First-principles data

| crystal | symmetry | system | functional | result |
|---|---|---|---|---|
| rhombohedral Cd5SSe2Te2 (11-20) | R3m | 4.5 Å film | GGA-PBE | surface energy 0.2 J/m² |
| tetragonal Li2MgZrO4 (100) | I-4m2 | 6.3 Å film | r²SCAN | ionization potential 5.3 eV |